Relaxed structures from a DFT study of an adlayer of acac on Al/Cu-terminated η2-CuAl(001) (axes b < c < a)

They can include metastable forms and reference structures, such as a clean host or a free molecule. Learned potentials proposed many of the starting structures, and made any amorphous part.

A slab (Al72C30Cu66H42O12), relaxed in rev-vdW-DF2 with the first 96 atoms held:
222
Lattice="12.7364 0 0 -3.9308 11.6078 0 0 0 32.5" pbc="T T F"
Al 2.988 1.012 6
Al 9.356 1.012 6
Cu 0.957 2.48 6.026
Cu 7.325 2.48 6.026
Al 1.677 4.881 6
Al 8.045 4.881 6
Cu -0.354 6.35 6.026
Cu 6.015 6.35 6.026
Al 0.367 8.75 6
Al 6.735 8.75 6
Cu -1.664 10.219 6.026
Cu 4.704 10.219 6.026
Al 0.236 0.08 6.053
Al 6.604 0.08 6.053
Al -1.074 3.949 6.053
Al 5.294 3.949 6.053
Al -2.385 7.819 6.053
Al 3.984 7.819 6.053
Cu 3.058 3.192 7.314
Cu 9.426 3.192 7.314
Cu 1.748 7.061 7.314
Cu 8.116 7.061 7.314
Cu 0.438 10.931 7.314
Cu 6.806 10.931 7.314
Cu 5.284 1.789 7.399
Cu 11.652 1.789 7.399
Cu 3.973 5.659 7.399
Cu 10.341 5.659 7.399
Cu 2.663 9.528 7.399
Cu 9.031 9.528 7.399
Al 0.909 2.464 8.638
Al 7.277 2.464 8.638
Al -0.401 6.334 8.638
Al 5.967 6.334 8.638
Al -1.711 10.203 8.638
Al 4.657 10.203 8.638
Al 3.487 1.181 8.86
Al 9.855 1.181 8.86
Al 2.177 5.05 8.86
Al 8.545 5.05 8.86
Al 0.866 8.919 8.86
Al 7.235 8.919 8.86
Al 4.754 3.767 9.083
Al 11.123 3.767 9.083
Al 3.444 7.636 9.083
Al 9.812 7.636 9.083
Al 2.134 11.505 9.083
Al 8.502 11.505 9.083
Cu 1.69 0.572 10.321
Cu 8.059 0.572 10.321
Cu 0.38 4.442 10.321
Cu 6.748 4.442 10.321
Cu -0.93 8.311 10.321
Cu 5.438 8.311 10.321
Cu 2.605 3.039 10.406
Cu 8.974 3.039 10.406
Cu 1.295 6.908 10.406
Cu 7.663 6.908 10.406
Cu -0.015 10.777 10.406
Cu 6.353 10.777 10.406
Al 3.986 1.35 11.72
Al 10.354 1.35 11.72
Al 0.37 2.282 11.668
Al 6.738 2.282 11.668
Cu 4.707 3.75 11.694
Cu 11.075 3.75 11.694
Al 2.676 5.219 11.72
Al 9.044 5.219 11.72
Al -0.941 6.151 11.668
Al 5.427 6.151 11.668
Cu 3.397 7.62 11.694
Cu 9.765 7.62 11.694
Al 1.366 9.088 11.72
Al 7.734 9.088 11.72
Al -2.251 10.02 11.668
Al 4.117 10.02 11.668
Cu 2.086 11.489 11.694
Cu 8.455 11.489 11.694
Cu 1.75 0.593 12.982
Cu 8.119 0.593 12.982
Cu 0.44 4.462 12.982
Cu 6.808 4.462 12.982
Cu -0.87 8.331 12.982
Cu 5.498 8.331 12.982
Cu 2.666 3.059 13.067
Cu 9.034 3.059 13.067
Cu 1.355 6.928 13.067
Cu 7.723 6.928 13.067
Cu 0.045 10.798 13.067
Cu 6.413 10.798 13.067
Al 4.659 3.734 14.305
Al 11.028 3.734 14.305
Al 3.349 7.604 14.305
Al 9.717 7.604 14.305
Al 2.039 11.473 14.305
Al 8.407 11.473 14.305
Al 0.898 2.442 14.579
Al 7.245 2.45 14.629
Al -0.409 6.323 14.606
Al 5.941 6.314 14.595
Al 7.234 8.937 14.642
Al -1.719 10.176 14.574
Al 4.607 10.237 14.616
Al 3.495 1.161 14.678
Al 9.832 1.189 14.671
Al 2.17 5.029 14.66
Al 8.51 5.037 14.704
Al 0.859 8.904 14.714
Cu 11.826 1.825 16.03
Cu 4.099 5.745 16.034
Cu 10.493 5.695 16.048
Cu 9.235 9.565 16.05
Cu 1.246 0.394 16.091
Cu 5.429 1.88 16.131
Cu -0.09 4.267 16.104
Cu -1.379 8.139 16.132
Cu 4.986 8.192 16.083
Cu 2.807 9.613 16.14
Cu 6.268 4.263 16.213
Cu 7.57 0.41 16.254
Cu 7.176 8.772 17.041
Cu 9.79 1.013 17.092
Cu 3.26 1.268 17.097
Cu 1.936 5.159 17.079
Cu 8.412 4.97 17.165
Cu 0.686 8.899 17.173
Al 10.493 3.503 17.401
Al 6.379 6.459 17.408
Al 9.193 7.373 17.435
Al 7.928 11.234 17.424
Al 1.223 2.612 17.471
Al 3.878 3.683 17.461
Al -0.087 6.473 17.509
Al -1.372 10.332 17.514
Al 5.244 10.264 17.521
Al 1.263 11.361 17.483
Al 7.862 2.551 17.565
Al 2.806 7.483 17.553
H 3.127 10.583 18.736
H 5.714 2.942 18.758
O 5.322 6.702 18.881
O 0.667 1.829 19.033
O -0.668 5.662 19.064
O 9.726 7.674 19.144
O 10.677 3.279 19.182
O 8.168 10.958 19.189
O 5.133 0.221 19.349
O 3.793 4.212 19.3
O 2.865 7.945 19.324
O -1.637 10.204 19.323
O 5.342 10.078 19.4
O 7.922 2.484 19.462
C 5.819 3.303 19.789
C 3.259 10.934 19.767
H 1.957 5.669 20.015
C -0.101 5.196 20.139
C 5.515 6.914 20.142
C 6.081 0.022 20.219
C 1.009 1.55 20.246
C 4.682 3.977 20.218
H 7.561 7.387 20.209
C 7.077 3.039 20.287
H 7.225 5.665 20.323
C -2.429 7.453 20.265
C 4.505 10.593 20.257
H 3.064 1.966 20.407
C 11.119 3.257 20.381
H 9.594 5.444 20.397
C 8.486 11.057 20.424
H 0.902 6.993 20.535
C 3.289 7.941 20.545
C -1.338 9.694 20.464
H 2.035 3.381 20.634
C 1.084 5.92 20.646
C 6.877 6.652 20.663
C -0.6 4.104 20.836
H 9.608 1.85 20.852
C 2.12 2.317 20.868
C -1.554 8.368 20.857
H 7.181 9.442 20.907
C 0.436 0.495 20.96
C 4.52 7.439 20.964
C 9.901 6.257 21.069
H 1.508 8.986 21.115
H -0.504 11.561 21.092
C 10.519 2.248 21.306
H 8.889 9.173 21.336
C 8.079 9.917 21.315
H 11.24 1.429 21.445
C -0.796 10.606 21.527
C 5.882 0.541 21.614
H 5.066 1.272 21.638
H 8.378 4.133 21.595
C 4.367 4.353 21.641
C 2.382 8.537 21.598
C 7.568 3.393 21.661
H 3.44 4.93 21.684
H 1.305 5.666 21.693
H 10.714 5.918 21.719
H 9.056 6.529 21.717
C 4.984 10.766 21.666
H 5.875 11.403 21.686
H -0.186 3.905 21.827
H 6.933 6.73 21.758
H -1.19 8.103 21.852
H 0.688 0.425 22.018
H 6.791 1.015 21.992
H 2.171 2.159 21.954
H 4.751 7.524 22.028
H 0.059 10.134 22.029
H 5.164 4.956 22.091
H 5.279 9.787 22.072
H 7.997 2.516 22.163
H 2.909 9.302 22.182
H 10.316 2.678 22.299
H 4.256 3.444 22.256
H 6.769 3.795 22.291
H 2.044 7.769 22.312
H -1.559 10.773 22.302
H 4.222 11.202 22.318
H 1.709 11.328 22.306
H 7.906 10.248 22.35

A slab (Al72C35Cu66H49O14), relaxed in rev-vdW-DF2 with the first 96 atoms held:
236
Lattice="12.7364 0 0 -3.9308 11.6078 0 0 0 32.5" pbc="T T F"
Al 2.988 1.012 6
Al 9.356 1.012 6
Cu 0.957 2.48 6.026
Cu 7.325 2.48 6.026
Al 1.677 4.881 6
Al 8.045 4.881 6
Cu -0.354 6.35 6.026
Cu 6.015 6.35 6.026
Al 0.367 8.75 6
Al 6.735 8.75 6
Cu -1.664 10.219 6.026
Cu 4.704 10.219 6.026
Al 0.236 0.08 6.053
Al 6.604 0.08 6.053
Al -1.074 3.949 6.053
Al 5.294 3.949 6.053
Al -2.385 7.819 6.053
Al 3.984 7.819 6.053
Cu 3.058 3.192 7.314
Cu 9.426 3.192 7.314
Cu 1.748 7.061 7.314
Cu 8.116 7.061 7.314
Cu 0.438 10.931 7.314
Cu 6.806 10.931 7.314
Cu 5.284 1.789 7.399
Cu 11.652 1.789 7.399
Cu 3.973 5.659 7.399
Cu 10.341 5.659 7.399
Cu 2.663 9.528 7.399
Cu 9.031 9.528 7.399
Al 0.909 2.464 8.638
Al 7.277 2.464 8.638
Al -0.401 6.334 8.638
Al 5.967 6.334 8.638
Al -1.711 10.203 8.638
Al 4.657 10.203 8.638
Al 3.487 1.181 8.86
Al 9.855 1.181 8.86
Al 2.177 5.05 8.86
Al 8.545 5.05 8.86
Al 0.866 8.919 8.86
Al 7.235 8.919 8.86
Al 4.754 3.767 9.083
Al 11.123 3.767 9.083
Al 3.444 7.636 9.083
Al 9.812 7.636 9.083
Al 2.134 11.505 9.083
Al 8.502 11.505 9.083
Cu 1.69 0.572 10.321
Cu 8.059 0.572 10.321
Cu 0.38 4.442 10.321
Cu 6.748 4.442 10.321
Cu -0.93 8.311 10.321
Cu 5.438 8.311 10.321
Cu 2.605 3.039 10.406
Cu 8.974 3.039 10.406
Cu 1.295 6.908 10.406
Cu 7.663 6.908 10.406
Cu -0.015 10.777 10.406
Cu 6.353 10.777 10.406
Al 3.986 1.35 11.72
Al 10.354 1.35 11.72
Al 0.37 2.282 11.668
Al 6.738 2.282 11.668
Cu 4.707 3.75 11.694
Cu 11.075 3.75 11.694
Al 2.676 5.219 11.72
Al 9.044 5.219 11.72
Al -0.941 6.151 11.668
Al 5.427 6.151 11.668
Cu 3.397 7.62 11.694
Cu 9.765 7.62 11.694
Al 1.366 9.088 11.72
Al 7.734 9.088 11.72
Al -2.251 10.02 11.668
Al 4.117 10.02 11.668
Cu 2.086 11.489 11.694
Cu 8.455 11.489 11.694
Cu 1.75 0.593 12.982
Cu 8.119 0.593 12.982
Cu 0.44 4.462 12.982
Cu 6.808 4.462 12.982
Cu -0.87 8.331 12.982
Cu 5.498 8.331 12.982
Cu 2.666 3.059 13.067
Cu 9.034 3.059 13.067
Cu 1.355 6.928 13.067
Cu 7.723 6.928 13.067
Cu 0.045 10.798 13.067
Cu 6.413 10.798 13.067
Al 4.659 3.734 14.305
Al 11.028 3.734 14.305
Al 3.349 7.604 14.305
Al 9.717 7.604 14.305
Al 2.039 11.473 14.305
Al 8.407 11.473 14.305
Al 3.483 1.148 14.641
Al 0.914 2.488 14.641
Al -0.445 6.324 14.551
Al -1.726 10.164 14.579
Al 4.645 10.16 14.564
Al 7.317 2.562 14.666
Al 8.529 5.096 14.666
Al 5.965 6.334 14.681
Al 0.852 8.884 14.671
Al 7.214 8.939 14.672
Al 9.829 1.161 14.807
Al 2.164 5.033 14.775
Cu 7.642 0.472 15.974
Cu 5.391 1.9 15.964
Cu 10.55 5.64 16.041
Cu 9.222 9.504 16.037
Cu 2.806 9.595 16.047
Cu 1.273 0.435 16.061
Cu 11.779 1.904 16.114
Cu -0.016 4.311 16.117
Cu 4.929 8.128 16.128
Cu 6.249 4.226 16.222
Cu 4.151 5.731 16.192
Cu -1.421 8.156 16.159
Cu 3.212 1.51 17.04
Cu 8.564 4.399 16.984
Cu 7.242 8.324 17.015
Cu 0.631 9.064 17.094
Al 8.028 11.321 17.23
Al 1.451 11.415 17.224
Cu 9.531 1.455 17.348
Cu 2.056 5.11 17.254
Al -0.011 6.574 17.419
Al 9.208 6.98 17.508
Al 2.619 7.556 17.47
Al 4.617 10.402 17.494
Al -1.253 10.596 17.458
O 6.419 10.214 17.601
Al 7.24 2.32 17.738
Al 10.747 3.645 17.686
Al 4.213 3.674 17.706
Al 6.628 6.068 17.678
Al 0.982 2.439 17.761
H -2.391 8.78 18.619
O 6.251 0.72 18.722
H 4.53 6.723 18.701
C 7.013 10.875 18.832
O 1.433 3.863 18.936
O -0.546 6.247 19.102
H 4.081 1.262 19.155
C 9.992 0.406 19.256
O 0.317 1.516 19.269
O 2.616 8.024 19.313
H 7.844 8.967 19.317
O 4.359 10.418 19.342
O -1.462 10.829 19.292
O 7.336 3.089 19.404
O 9.318 6.785 19.375
O 10.916 3.746 19.489
O 4.404 3.768 19.637
O 6.657 6.027 19.559
C 4.64 7.066 19.736
C -2.434 8.816 19.715
H 10.495 1.215 19.789
H 2.505 1.629 19.785
C 7.204 9.725 19.79
H 0.659 10.689 19.947
C 6.145 0.523 20.028
H 6.243 9.232 20.006
C 5.028 11.346 19.972
C 3.559 1.58 20.064
H 1.711 6.056 20.137
H 2.274 10.023 20.096
C 1.395 3.989 20.231
C 9.716 7.67 20.241
C 3.545 7.77 20.189
C -1.896 9.986 20.196
C 5.835 6.681 20.317
H 0.386 8.255 20.341
C -0.638 6.369 20.38
C 1.63 10.839 20.444
C 0.335 1.807 20.536
C 4.029 2.901 20.544
C 7.029 2.753 20.608
C 10.906 4.193 20.704
H 3.097 5.159 20.702
H 7.679 10.022 20.734
H 3.645 0.819 20.836
C 2.002 5.213 20.771
C 6.522 1.491 20.942
C 0.848 2.992 21.044
C -1.262 5.383 21.149
C -0.006 7.541 21.073
H -3.838 11.39 21.132
H 9.577 2.619 21.295
H 7.943 4.521 21.337
C -0.207 0.774 21.477
H 11.432 0.784 21.476
H 1.5 10.791 21.535
C 4.915 11.367 21.469
C 7.172 3.808 21.647
H 6.713 8.072 21.648
C 3.327 8.17 21.616
C -1.674 10.36 21.637
H 6.219 4.353 21.71
C 6.269 7.068 21.693
H 0.814 7.203 21.718
C 9.413 7.461 21.692
H -0.723 8.035 21.735
H 2.375 8.69 21.739
C 10.297 3.303 21.755
H 1.73 5.378 21.819
H 3.953 10.997 21.834
H -1.777 11.441 21.778
H 9.036 0.758 21.88
C 3.944 3.034 21.942
H 9.022 6.453 21.851
H -0.65 10.095 21.942
H 5.706 10.695 21.855
H 6.336 1.284 21.995
H 8.665 8.195 22.03
H 4.136 8.825 21.961
H 0.861 3.149 22.122
H 7.023 6.376 22.068
H -1.302 5.555 22.226
H 11.08 2.712 22.252
H 3.347 7.27 22.251
H -2.438 7.6 22.325
H -2.372 9.847 22.309
H 3.637 2.095 22.408
H 5.439 7.081 22.396
H 0.145 0.941 22.505
H 9.798 3.893 22.534
H 7.384 3.388 22.641
O 4.362 5.28 22.616
C 4.062 4.098 22.88
C 3.75 3.76 24.335
H 3.656 2.683 24.529
H 2.805 4.252 24.619
H 4.535 4.184 24.977

A slab (Al72C35Cu66H49O14), relaxed in rev-vdW-DF2 with the first 96 atoms held:
236
Lattice="12.7364 0 0 -3.9308 11.6078 0 0 0 32.5" pbc="T T F"
Al 2.988 1.012 6
Al 9.356 1.012 6
Cu 0.957 2.48 6.026
Cu 7.325 2.48 6.026
Al 1.677 4.881 6
Al 8.045 4.881 6
Cu -0.354 6.35 6.026
Cu 6.015 6.35 6.026
Al 0.367 8.75 6
Al 6.735 8.75 6
Cu -1.664 10.219 6.026
Cu 4.704 10.219 6.026
Al 0.236 0.08 6.053
Al 6.604 0.08 6.053
Al -1.074 3.949 6.053
Al 5.294 3.949 6.053
Al -2.385 7.819 6.053
Al 3.984 7.819 6.053
Cu 3.058 3.192 7.314
Cu 9.426 3.192 7.314
Cu 1.748 7.061 7.314
Cu 8.116 7.061 7.314
Cu 0.438 10.931 7.314
Cu 6.806 10.931 7.314
Cu 5.284 1.789 7.399
Cu 11.652 1.789 7.399
Cu 3.973 5.659 7.399
Cu 10.341 5.659 7.399
Cu 2.663 9.528 7.399
Cu 9.031 9.528 7.399
Al 0.909 2.464 8.638
Al 7.277 2.464 8.638
Al -0.401 6.334 8.638
Al 5.967 6.334 8.638
Al -1.711 10.203 8.638
Al 4.657 10.203 8.638
Al 3.487 1.181 8.86
Al 9.855 1.181 8.86
Al 2.177 5.05 8.86
Al 8.545 5.05 8.86
Al 0.866 8.919 8.86
Al 7.235 8.919 8.86
Al 4.754 3.767 9.083
Al 11.123 3.767 9.083
Al 3.444 7.636 9.083
Al 9.812 7.636 9.083
Al 2.134 11.505 9.083
Al 8.502 11.505 9.083
Cu 1.69 0.572 10.321
Cu 8.059 0.572 10.321
Cu 0.38 4.442 10.321
Cu 6.748 4.442 10.321
Cu -0.93 8.311 10.321
Cu 5.438 8.311 10.321
Cu 2.605 3.039 10.406
Cu 8.974 3.039 10.406
Cu 1.295 6.908 10.406
Cu 7.663 6.908 10.406
Cu -0.015 10.777 10.406
Cu 6.353 10.777 10.406
Al 3.986 1.35 11.72
Al 10.354 1.35 11.72
Al 0.37 2.282 11.668
Al 6.738 2.282 11.668
Cu 4.707 3.75 11.694
Cu 11.075 3.75 11.694
Al 2.676 5.219 11.72
Al 9.044 5.219 11.72
Al -0.941 6.151 11.668
Al 5.427 6.151 11.668
Cu 3.397 7.62 11.694
Cu 9.765 7.62 11.694
Al 1.366 9.088 11.72
Al 7.734 9.088 11.72
Al -2.251 10.02 11.668
Al 4.117 10.02 11.668
Cu 2.086 11.489 11.694
Cu 8.455 11.489 11.694
Cu 1.75 0.593 12.982
Cu 8.119 0.593 12.982
Cu 0.44 4.462 12.982
Cu 6.808 4.462 12.982
Cu -0.87 8.331 12.982
Cu 5.498 8.331 12.982
Cu 2.666 3.059 13.067
Cu 9.034 3.059 13.067
Cu 1.355 6.928 13.067
Cu 7.723 6.928 13.067
Cu 0.045 10.798 13.067
Cu 6.413 10.798 13.067
Al 4.659 3.734 14.305
Al 11.028 3.734 14.305
Al 3.349 7.604 14.305
Al 9.717 7.604 14.305
Al 2.039 11.473 14.305
Al 8.407 11.473 14.305
Al 3.452 1.16 14.645
Al 0.912 2.425 14.633
Al -0.429 6.341 14.552
Al -1.74 10.187 14.609
Al 4.651 10.166 14.608
Al 9.879 1.12 14.711
Al 7.372 2.553 14.75
Al 2.197 5.044 14.697
Al 8.514 5.093 14.66
Al 5.948 6.323 14.654
Al 0.866 8.906 14.672
Al 7.202 8.94 14.683
Cu 5.353 1.869 15.938
Cu 7.623 0.438 16.031
Cu 0.033 4.303 16.033
Cu 10.528 5.637 15.958
Cu 11.766 2 16.149
Cu 4.947 8.149 16.133
Cu 2.82 9.602 16.115
Cu 9.169 9.583 16.053
Cu 1.126 0.422 16.237
Cu 4.186 5.736 16.217
Cu -1.475 8.13 16.198
Cu 6.212 4.203 16.251
Cu 9.393 1.913 16.956
Cu 8.571 4.324 16.966
Cu 7.25 8.312 17.003
Cu 3.205 1.203 17.065
Cu 2.088 5.044 17.145
Cu 0.636 8.942 17.095
Al 0.012 6.444 17.349
Al 1.368 11.377 17.254
Al 7.733 11.489 17.275
Al 9.103 6.801 17.495
Al 2.664 7.503 17.474
Al -1.323 10.419 17.504
Al 4.071 3.452 17.553
Al 1.243 2.727 17.743
Al 6.476 6.098 17.699
Al 4.545 10.492 17.718
Al 7.098 2.292 17.79
Al 10.886 3.844 17.805
O 6.349 10.293 17.86
H -2.061 8.231 18.623
O 6.121 0.787 18.715
H 4.925 7.769 18.687
O -0.83 5.455 18.782
H 8.604 9.227 18.829
C 7.162 10.817 19.053
H 4.049 5.519 19.3
O 9.231 6.462 19.349
O 2.628 8.029 19.286
O 4.27 2.966 19.35
O 7.286 3.113 19.419
O -1.408 10.384 19.364
O 10.695 3.132 19.487
O 4.19 10.571 19.477
H -0.091 0.804 19.615
O 1.045 3.131 19.583
O 6.475 6.142 19.603
C 7.948 9.655 19.597
H 2.435 4.917 19.709
C -2.171 8.272 19.715
H 0.194 7.58 19.822
C 4.837 7.745 19.783
H 1.775 10.074 19.845
H 1.645 0.561 19.892
C 6.041 0.557 20.015
H 7.268 8.872 19.98
C 3.462 5.047 20.094
C -0.688 5.639 20.086
H 0.337 11.097 20.104
C 9.79 7.246 20.223
C 3.539 8.008 20.21
C -1.723 9.469 20.236
C 6.349 11.313 20.168
C 0.719 0.935 20.35
C 3.968 3.695 20.399
C 5.784 6.925 20.376
H 8.571 10 20.432
C 1.385 10.943 20.395
C 5.061 11.008 20.419
H 1.245 6.305 20.468
C 0.232 6.72 20.502
C 7.078 2.703 20.622
C 0.911 2.371 20.652
C 10.827 3.583 20.692
C 6.542 1.458 20.938
H 10.875 0.036 21.021
C -1.298 4.799 21.004
H 3.404 5.664 20.988
H 0.509 0.334 21.244
H 9.499 2.095 21.449
H 8.151 4.378 21.372
H 0.054 7.03 21.539
H 1.401 10.779 21.477
C 3.057 8.1 21.625
C 4.045 3.341 21.74
C 7.377 3.681 21.71
C 9.457 7.075 21.673
H 2.225 8.812 21.676
C -1.6 9.803 21.69
O 3.695 0.997 21.842
C 10.36 2.678 21.791
H -1.192 10.81 21.836
H 6.451 4.238 21.903
H 9.053 6.075 21.851
C 5.979 6.817 21.86
H 3.512 10.843 21.945
C 4.589 10.997 21.858
H 6.414 1.214 21.988
H 11.168 1.972 22.036
C 0.925 2.723 21.999
H 2.654 7.129 21.962
H 8.701 7.824 21.966
H -1.169 5.045 22.055
H 6.931 6.335 22.084
H -0.95 9.07 22.195
H -2.585 9.739 22.182
O 1.482 5.035 22.334
H 5.175 6.211 22.31
H -2.399 7.229 22.309
H 5.951 7.811 22.329
H 3.843 8.408 22.318
H 8.781 0.323 22.378
C 3.967 2.076 22.396
H 3.914 4.192 22.411
H 5.091 10.181 22.404
H 0.755 1.852 22.635
H 7.666 3.182 22.645
H 10.123 3.242 22.703
C 1.145 3.917 22.761
C 4.192 2.078 23.906
H 5.226 1.746 24.107
C 0.902 3.774 24.265
H 3.519 1.352 24.382
H 4.063 3.068 24.364
H -0.165 3.971 24.473
H 1.132 2.769 24.646
H 1.492 4.526 24.804

A slab (Al72C35Cu66H49O14), relaxed in rev-vdW-DF2 with the first 96 atoms held:
236
Lattice="12.7364 0 0 -3.9308 11.6078 0 0 0 32.5" pbc="T T F"
Al 2.988 1.012 6
Al 9.356 1.012 6
Cu 0.957 2.48 6.026
Cu 7.325 2.48 6.026
Al 1.677 4.881 6
Al 8.045 4.881 6
Cu -0.354 6.35 6.026
Cu 6.015 6.35 6.026
Al 0.367 8.75 6
Al 6.735 8.75 6
Cu -1.664 10.219 6.026
Cu 4.704 10.219 6.026
Al 0.236 0.08 6.053
Al 6.604 0.08 6.053
Al -1.074 3.949 6.053
Al 5.294 3.949 6.053
Al -2.385 7.819 6.053
Al 3.984 7.819 6.053
Cu 3.058 3.192 7.314
Cu 9.426 3.192 7.314
Cu 1.748 7.061 7.314
Cu 8.116 7.061 7.314
Cu 0.438 10.931 7.314
Cu 6.806 10.931 7.314
Cu 5.284 1.789 7.399
Cu 11.652 1.789 7.399
Cu 3.973 5.659 7.399
Cu 10.341 5.659 7.399
Cu 2.663 9.528 7.399
Cu 9.031 9.528 7.399
Al 0.909 2.464 8.638
Al 7.277 2.464 8.638
Al -0.401 6.334 8.638
Al 5.967 6.334 8.638
Al -1.711 10.203 8.638
Al 4.657 10.203 8.638
Al 3.487 1.181 8.86
Al 9.855 1.181 8.86
Al 2.177 5.05 8.86
Al 8.545 5.05 8.86
Al 0.866 8.919 8.86
Al 7.235 8.919 8.86
Al 4.754 3.767 9.083
Al 11.123 3.767 9.083
Al 3.444 7.636 9.083
Al 9.812 7.636 9.083
Al 2.134 11.505 9.083
Al 8.502 11.505 9.083
Cu 1.69 0.572 10.321
Cu 8.059 0.572 10.321
Cu 0.38 4.442 10.321
Cu 6.748 4.442 10.321
Cu -0.93 8.311 10.321
Cu 5.438 8.311 10.321
Cu 2.605 3.039 10.406
Cu 8.974 3.039 10.406
Cu 1.295 6.908 10.406
Cu 7.663 6.908 10.406
Cu -0.015 10.777 10.406
Cu 6.353 10.777 10.406
Al 3.986 1.35 11.72
Al 10.354 1.35 11.72
Al 0.37 2.282 11.668
Al 6.738 2.282 11.668
Cu 4.707 3.75 11.694
Cu 11.075 3.75 11.694
Al 2.676 5.219 11.72
Al 9.044 5.219 11.72
Al -0.941 6.151 11.668
Al 5.427 6.151 11.668
Cu 3.397 7.62 11.694
Cu 9.765 7.62 11.694
Al 1.366 9.088 11.72
Al 7.734 9.088 11.72
Al -2.251 10.02 11.668
Al 4.117 10.02 11.668
Cu 2.086 11.489 11.694
Cu 8.455 11.489 11.694
Cu 1.75 0.593 12.982
Cu 8.119 0.593 12.982
Cu 0.44 4.462 12.982
Cu 6.808 4.462 12.982
Cu -0.87 8.331 12.982
Cu 5.498 8.331 12.982
Cu 2.666 3.059 13.067
Cu 9.034 3.059 13.067
Cu 1.355 6.928 13.067
Cu 7.723 6.928 13.067
Cu 0.045 10.798 13.067
Cu 6.413 10.798 13.067
Al 4.659 3.734 14.305
Al 11.028 3.734 14.305
Al 3.349 7.604 14.305
Al 9.717 7.604 14.305
Al 2.039 11.473 14.305
Al 8.407 11.473 14.305
Al 7.214 2.452 14.535
Al 5.922 6.301 14.524
Al 0.877 2.465 14.6
Al 8.551 5.061 14.633
Al -0.42 6.361 14.605
Al -1.726 10.192 14.61
Al 4.683 10.195 14.641
Al 3.463 1.171 14.701
Al 2.166 5.04 14.654
Al 0.841 8.902 14.745
Al 7.239 8.929 14.682
Al 9.825 1.17 14.818
Cu 5.428 1.857 16.046
Cu 4.142 5.701 16.012
Cu 5.008 8.118 16.014
Cu 7.604 0.424 16.082
Cu 11.795 1.92 16.126
Cu -0.079 4.345 16.111
Cu 6.269 4.259 16.059
Cu 10.519 5.713 16.059
Cu 9.254 9.531 16.096
Cu 2.832 9.589 16.128
Cu 1.311 0.482 16.174
Cu -1.369 8.167 16.241
Cu 8.428 4.853 17.024
Cu 7.2 8.608 17.043
Cu 2.029 5.161 17.07
Cu 3.341 1.328 17.165
Cu 0.764 8.895 17.224
Al 8.027 11.34 17.209
Cu 9.647 1.162 17.33
Al 7.644 2.608 17.33
Al 6.376 6.315 17.34
Al 1.264 2.805 17.523
Al 10.503 3.595 17.547
Al 9.115 7.186 17.466
Al 2.923 7.452 17.489
Al 4.108 3.688 17.585
Al -0.003 6.478 17.593
Al -1.187 10.484 17.565
Al 1.498 11.376 17.559
Al 4.511 10.349 17.715
O 6.156 9.812 18.224
H -2.015 8.43 18.784
O 6.926 2.174 18.899
C 6.949 10.845 18.861
O 5.762 6.227 19.029
C 9.914 0.397 19.272
O 0.991 3.319 19.268
O 10.779 3.718 19.332
O -0.495 6.279 19.303
O 9.062 6.822 19.33
O 4.325 3.914 19.435
H 3.186 6.118 19.385
O -1.392 10.64 19.449
O 1.757 11.414 19.384
H 4.227 1.264 19.47
H 12.194 1.324 19.507
H 2.619 1.884 19.463
C 3.651 7.109 19.546
H 8.075 9.231 19.579
O 4.182 10.532 19.57
C 5.044 7.028 19.739
H 10.46 1.169 19.813
C -2.316 8.577 19.829
H 1.05 0.689 19.901
O 1.797 8.47 19.885
C 7.757 10.204 19.961
C 3.502 1.789 20.097
H 8.155 4.16 20.055
C 4.989 11.376 20.105
C 6.922 2.409 20.162
H 8.661 10.767 20.167
C 0.24 1.335 20.275
C 9.542 7.589 20.267
H 6.833 7.921 20.308
C -1.908 9.804 20.31
C 0.752 2.717 20.407
C 4.036 3.129 20.442
H 6.453 4.453 20.381
C 2.785 7.943 20.405
C 5.868 0.199 20.596
C 7.291 3.778 20.621
C 10.748 4.029 20.582
C -0.763 6.231 20.556
C 5.805 7.906 20.659
H 5.384 8.911 20.671
H 7.231 10.052 20.916
H 3.257 1.176 20.966
C 6.482 1.393 21.011
H 0 8.196 20.961
H 9.375 2.461 21.055
C -1.5 5.198 21.147
O 1.899 5.347 21.143
H -0.142 0.925 21.219
H 1.009 10.003 21.273
C 10.193 3.004 21.531
C -0.248 7.281 21.496
C 5.031 11.407 21.61
C 0.983 3.228 21.663
H 7.475 3.829 21.701
H 8.436 6.454 21.698
C 9.001 7.393 21.653
H 5.778 7.478 21.67
C -2.043 10.256 21.736
C 1.348 10.955 21.687
H 10.984 2.284 21.796
C 4.237 3.367 21.801
H -1.978 11.347 21.81
H 0.675 6.901 21.95
C 3.074 8.101 21.881
H 8.311 8.212 21.911
H 5.868 10.764 21.939
H 9.161 0.796 22.01
C 1.542 4.51 21.984
H 3.713 8.982 22.033
H 4.11 11.015 22.049
H 6.484 1.591 22.083
O 5.123 5.562 22.055
H 0.505 11.494 22.146
H -1.625 5.276 22.227
H -2.997 9.923 22.168
H 3.602 7.22 22.264
H -0.969 7.472 22.302
H -1.238 9.819 22.346
H 3.95 2.517 22.423
H 9.795 7.389 22.41
H 2.14 8.268 22.429
H 0.714 2.579 22.5
H 9.837 3.468 22.461
C 4.792 4.458 22.527
H 2.075 10.775 22.494
C 1.611 4.851 23.47
H 2.342 5.651 23.642
H 0.619 5.21 23.799
C 5.051 4.218 24.014
H 1.863 3.976 24.085
H 6.122 3.986 24.148
H 4.467 3.388 24.433
H 4.848 5.14 24.576
